DFT results

According to PBEsol on HSE06 geometries, the platinum interstitial in alpha-quartz SiO2 in No. 154 (charge -1, spin 1/2, about C1 symmetry, nucleus: O with 2 Si at 1.61 to 1.72 Å, 2.84 Å from the atom with the most spin) (remark: this charge is never the stable one) has a ¹⁷O Fermi contact term of -16.1 MHz, an anisotropic ¹⁷O hyperfine coupling constant b (A∥ = a + 2b) of -7.55 MHz, an e²qQ/h for ¹⁷O of -3.86 MHz and a spin density integrated over the atom's Voronoi cell of 0.046 electrons.